hybrid DFT (HSE06) run on MgAuIn (F-43m), (110) surface, 11.4 Å film finished: workfunction = 4.04 eV
r²SCAN-L run on LiLa4Ti3O12 (P-1), neutral La-on-Ti antisite (site 2 of 3), 40-atom cell (remark: doubtful) finished: total magnetization of the cell = 0.233 Bohr magnetons